{"compound": "h-BN", "space_group": "P63/mmc", "system": "Be on B's site next to C on B's site, at the measured lattice, charge 0, atom: Be with 3 N at 1.53 to 1.59 Å, part of the defect", "method": "DFT (r2SCAN)", "ground-state Bader charge of Be [e]": 1.66}
{"compound": "aqueous etch step in which H3PO4 breaks the Si-N bond of SiF2-NH in silicon nitride modeled as the ring cluster SiF2NH(SiH2NH)", "system": "3 additional explicit H₂O, etchant at 1 mol L⁻¹, associative reaction path", "method": "PBE0-D3(BJ)/SMD//B3LYP-D4", "remark": "this method missed its lab check; the change with temperature is unreliable; ωB97M-V's Si-N barriers are far below those from measured etch rates", "base-10 logarithm of the per-bond Eyring rate in s⁻¹ at 80 °C and an etchant concentration of 1 mol L⁻¹": 6.7, "base-10 logarithm of the per-bond Eyring rate in s⁻¹ at 160 °C and an etchant concentration of 1 mol L⁻¹": 6.4}
{"compound": "P substituting for W in free-standing monolayer 2H-WS2", "method": "r²SCAN+rVV10", "remark": "such values missed their lab check", "(0/+1) thermodynamic transition level above the valence band edge [eV]": 0.06, "(0/+1) thermodynamic transition level below the conduction band edge [eV]": 1.92, "absolute (+1/0) transition level (vacuum level = 0) [eV]": -5.90, "(-1/0) thermodynamic transition level above the valence band edge [eV]": 1.04, "(-1/0) thermodynamic transition level below the conduction band edge [eV]": 0.94, "absolute (0/-1) transition level (vacuum level = 0) [eV]": -4.92}
{"compound": "cubic Y2O3", "space_group": "Ia-3", "system": "Si on Y's site, charge 0, spin 1/2, on the Y site with 6 O at a mean 2.28 Å, about C1 symmetry, nucleus: Si with 4 O at 1.66 to 1.69 Å, part of the defect, 3.77 Å from the atom with the most spin", "method": "PBEsol on HSE06 geometries", "remark": "this charge is never the stable one", "net spin within the atom's Voronoi cell [electrons]": 0.006}
{"compound": "α-quartz SiO2(0001) with 9.7 geminal silanols per nm², then modified (OH replaced by Cl: 6.3 per nm²)", "system": "recoil ejection of SiCl2 from the surface, kick along the outward normal to the group SiCl2 as a whole, which has 2 Si-O bonds to the surface and whose Si lies 3.86 Å below the highest atom, 1.44 nm² cell at 0 K", "method": "DFT (r2SCAN)", "remark": "not checked against measurements", "energy to remove a neutral SiCl2 fragment to infinity without any relaxation [eV]": 10.25}
{"compound": "slab model of the tetragonal ZrO2 (101) surface (P42/nmc, free-standing, 6 cation layers)", "system": "indexed with a = 3.6 Å, b = 3.6 Å, c = 5.2 Å, no adsorbates, Zn-doped in the second cation layer, 1 Zn on Zr sites and 1 O vacancy per 45 Å² cell", "method": "one-shot HSE06 on r²SCAN+rVV10 orbitals and geometries", "remark": "not checked against measurements; the k-mesh can miss a band edge", "depth of the valence band maximum below the vacuum level of the face near the dopants [eV]": 7.03, "IE (face away from the dopants) [eV]": 7.89, "electron affinity Eea of the film face nearer the dopant atoms [eV]": 1.53, "EA (far face) [eV]": 2.39, "computed bandgap energy (counting any surface states) [eV]": 5.50}
{"compound": "one adsorbed Sn atom on the bare (100) surface of TiC", "method": "rev-vdW-DF2", "remark": "the same calculation in r2SCAN+rVV10 missed its lab check on metal adatoms", "energy of adsorption from the free atom (negative for stable adsorption) [eV]": -2.897}
{"compound": "A-La2O3", "system": "Ge_{La}–Ge_{La}, charge-state-specific ground-state geometry", "method": "hybrid DFT (HSE06)", "remark": "not checked against measurements", "lowest principal value of the force dipole tensor at defect charge q = -2, Fermi level at the top of the valence band (positive when it dilates the crystal) [eV]": 2.9, "intermediate principal value of the elastic dipole tensor (positive = expansive) for charge state -2, Fermi level at the VBM [eV]": 9.6, "maximum principal elastic dipole, charge -2, EF − E_VBM = 0 (positive for expansion) [eV]": 15.9}
{"compound": "V_O–F pair near the Al2O3/GaN(0001) heterointerface", "system": "1.1 Å from the Ga-face GaN (0001) interface (interface 1) into the amorphous Al2O3", "method": "HISS", "remark": "one site in one model; includes a wider rearrangement of the stack; its depth differs with its charge; the same calculation in HSE06 missed its lab check", "Fermi level position above the GaN VBM where the stable charge state changes between +1 and -1 [eV]": 3.92}
{"compound": "Ru", "space_group": "P63/mmc", "system": "Cu-N pair (Cu on Ru's site and interstitial N), 96-site supercell", "method": "DFT (r2SCAN)", "remark": "not checked against measurements", "binding energy (most stable structure identified, positive for attraction and negative for repulsion) [eV]": 0.326}
{"compound": "amorphous In-Ga oxide (In:Ga = 1:5)", "system": "O atom (bonded to 3 Ga; 3.60 Å from the defect) at an O vacancy holding one H (charge +1; as H on metal; the missing O was bonded to 1 In and 2 Ga; nearest metals Ga at 1.7 Å, Ga at 1.8 Å, In at 2.6 Å, Ga at 3.3 Å and In at 3.7 Å)", "method": "DFT (r2SCAN)", "remark": "not checked against measurements; a learned potential made the glass; without the cell's charged background, about 0.2 eV higher per unit of positive charge; with the core hole its sign may differ", "initial-state contribution to the O 1s binding energy shift from the average over O atoms in the defect-free film [eV]": -0.10, "O 1s binding energy shift in the initial-state approximation, relative to the same atom without the defect [eV]": 0.03}
{"compound": "breaking of the silicon–silicon bond in SiF3-Si(SiH3)(GeH3)2 (a molecular model of SiGe) by the HF2⁻ ion in water", "system": "3 additional explicit H₂O, etchant at 1 mol L⁻¹, associative reaction path", "method": "ωB97M-V/SMD//B3LYP-D4", "remark": "this method missed its lab check", "G_rel of the reactant complex (RC) at 25 °C, with the infinitely separated reactants set to zero [kJ/mol]": 17.6, "Gibbs free energy of the first transition state (Si-F bond formation) relative to the separated reactants at 25 °C [kJ/mol]": 18.2, "free energy of intermediate 1 (adduct) at 25 °C with respect to the separated reactants [kJ/mol]": -14.0, "G_rel of the second TS (H transfer and Si–F bond formation, 25 °C, zero at the isolated reactants) [kJ/mol]": 3.1, "relative free energy at 25 °C of the adduct formed as the second intermediate, with the sum of the isolated reactants set to zero [kJ/mol]": -13.8, "relative Gibbs energy of IM3 at 25 °C (bond broken, new group bound to the center, separated reactants = 0) [kJ/mol]": -4.9}
{"compound": "bond cleavage in adsorbed SiH3N(C(CH3)(NCH(CH3)2))(CH(CH3)2) yielding the adsorbates iPr-amd and SiH3 on silicon-terminated CoSi2(111)", "system": "iPr-amd: N,N'-diisopropylacetamidinate", "method": "r²SCAN+rVV10//rev-vdW-DF2", "remark": "the same calculation in rev-vdW-DF2 missed its lab check; a lower, chelated state may have been missed", "barrier height from the adsorbed reactant to the transition state [eV]": 0.82}
{"compound": "amorphous oxide of Ga and Zn in the atomic ratio 1:5", "system": "Ga atom (with a share of the trapped electrons; neighbours O at 1.85, 1.93 and 1.96 Å; nearest metal Ga at 2.58 Å; 1.58 Å from the defect) at an O vacancy holding one H (charge -1; as H on metal; the missing O was bonded to 2 Ga and 1 Zn; nearest metals Ga at 1.4 Å, Ga at 1.6 Å, Zn at 1.7 Å, Zn at 3.2 Å and Zn at 3.3 Å)", "method": "DFT (r2SCAN)", "remark": "not checked against measurements; a learned potential made the glass; it may ionize in a larger cell; metals trap two of the electrons, and in HSE06 such forms are almost never as stable as charge +1; without the cell's charged background, about 0.2 eV higher per unit of positive charge; with the core hole its sign may differ", "initial-state contribution to the Ga 1s binding energy shift from the average over Ga atoms in the defect-free film [eV]": -0.18, "Ga 1s binding energy shift in the initial-state approximation, relative to the same atom without the defect [eV]": -0.21}
{"compound": "amorphous InGaZnO4 with 6.9 OH per nm²", "system": "band of the antisymmetric C-H stretch of CH3 bonded to Al (4 modes per cell) at the reacting site after the step O-H* + AlMe3 → O-AlMe2* + CH4, 1.2 nm² cell", "method": "rev-vdW-DF2", "remark": "such values missed their lab check in r2SCAN+rVV10; one small patch, and a learned potential made the glass; the product may have lower forms", "ω_harm (intensity-weighted mean) [cm^-1]": 2977}
{"compound": "the reaction Al(N(CH3)2)2* + RuF5* → Al(N(CH3)2)2F* + RuF4* on Al/Ru-terminated RuAl(110)", "method": "r²SCAN+rVV10//rev-vdW-DF2", "remark": "this method puts whole depositions too far uphill; the energy of spin polarization is rev-vdW-DF2's; the slab's lower magnetic state isn't used", "ΔE_rxn (species adsorbed separately) [eV]": -2.17}